Simulation summary

DFT-PBEsol predicts that Au substituting for Al in Al2O3 [Pbcn] (1 in 16) has a net magnetic moment of the simulation cell (spin only) of 2 μ_B and a maximum atom-resolved spin moment of 0.831 μ_B.
r2SCAN+rVV10 predicts that tantalum aluminum silicide (Ta5AlSi2) [I4/mcm, no. 140] has a formation energy from the elements of -0.59 eV/atom.
DFT-PBEsol predicts that a (111)-oriented L12 CoPt3 surface (t_film = 11.1 Å) has a WF of 5.50 eV.
r2SCAN+rVV10 gives a neutral missing Ru atom (VRu) in Ru-Co-Cu compound RuCo2Cu [P4/mmm, no. 123] (calculated in a cell of 32 atoms) an electronic density of states near the Fermi level (within about 0.4 eV) of 0.626 states/eV per atom, a spin polarisation near the Fermi level of -32.47 %, a net magnetic moment of the simulation cell (spin only) of 44.14 μ_B and a maximum atom-resolved spin moment of 2.115 μ_B.